First-principles data

Q: What does r²SCAN give for an In atom (neighbours O at 2.04, 2.11, 2.15, 2.16 and 2.21 Å; nearest metal In at 3.13 Å; 2.56 Å from the defect) at an O vacancy (charge +1; the missing O was bonded to 2 In and 1 Ga; nearest metals Ga at 2.0 Å, In at 2.3 Å, In at 2.6 Å, Zn at 2.8 Å and In at 3.1 Å) in a-InGaZnO4 (cooling rate 270 K/ps) (remark: a learned potential made the glass; this form is never the stable one in HSE06)?
A: The integrated s spin density within the atom's PAW sphere is 0.004 electrons, the atomic p spin population (PAW sphere) is 0.003 electrons and the l = 2 spin population in the atom's PAW augmentation sphere is 0.002 electrons.